Computed values

When Bi2Mg8Te5 [I-4m2, No. 119] is calculated with r²SCAN+rVV10, the computed electronic band gap is 1.38 eV.
When BaBiO3 [P-1, No. 2] is calculated with DFT (PBEsol), the computed electronic band gap is 0.76 eV.
When Ni3RhTe2 [P4mm] is calculated with r2SCAN meta-GGA, the computed electronic band gap is 0.00 eV.
We ran HSE06 hybrid DFT on wurtzite-derived Mg2SbN3 [Cmc2_1, No. 36] and found that its computed electronic band gap is 2.70 eV.